CGe$_3$Si$_3$Zr (R3m, #160) by r2SCAN+SOC → ΔE$_f$ -0.02 eV per atom
GeTi (Cmcm, #63) by DFT (PBEsol) → cell volume per atom 17.4 A^3/atom
ordered Sc$_{0.5}$In$_{0.25}$Ga$_{0.25}$N (P3m1, #156), ε = +1.6% along [0001], all other strain components zero by MACE-MPA-0+D3(BJ) (machine-learned potential) → strain-induced change in total energy 1.849 meV per atom, axial stress under uniaxial loading (tensile positive) 2.636 GPa
AgI$_4$In (I-4, #82), at a pressure of 3 GPa by HSE06 hybrid DFT → cell volume per atom 35.9 A^3/atom
ordered In$_{0.2}$Al$_{0.8}$Sb$_{0.6}$As$_{0.4}$ (R3m, #160) by r2SCAN meta-GGA → cell volume per atom 27.9 A^3/atom
ordered Nb$_{0.4}$Ta$_{0.6}$ (C2/m, #12) by HSE06 hybrid DFT → ΔE$_f$ -0.01 eV per atom
Sb$_2$Se$_5$Sn$_2$ (Cm, #8) by DFT-LDA → theoretical band gap 0.00 eV
In4GaAsSb4 (Imm2), -1.2% biaxial strain in the (001) plane by r2SCAN meta-GGA → cell volume per atom 32.2 A^3/atom
half-Heusler AsIrTi (F-43m, #216) by DFT (PBEsol) (remark: doubtful) → effective mass of electrons 0.25 m_0
MnTe$_4$Ti (P-3m1, #164), at a pressure of 2 GPa by PBEsol+SOC → total magnetic moment per atom 0.45 μ_B/atom
PdNiGe (P4/nmm) by DFT-LDA → average DOS within approximately ±0.2 eV of the Fermi level 0.148 states/eV per atom
H$_2$I$_5$In (P1, #1) by rVV10 → cell volume per atom 34.8 A^3/atom
Si$_2$SrYZn$_2$ (P-3m1, #164) by HSE06 hybrid DFT → average DOS within approximately ±0.2 eV of the Fermi level 0.341 states/eV per atom
CdF$_6$ScTl (P312, #149) by HSE06 hybrid DFT → theoretical band gap 5.91 eV
AsLa$_6$P$_3$Se$_2$ (C2, #5), (100) biaxial strain, ε$_∥$ = +2.4%, ε$_⊥$ = 0 by PET-OMat-S (machine-learned potential) → min. optical phonon freq. at Γ (imag. as negative) 83.29 1/cm
ordered TlCd$_{0.5}$Zn$_{0.5}$F$_3$ (Fm-3m, #225) by DD-RSH-CAM → theoretical band gap 6.69 eV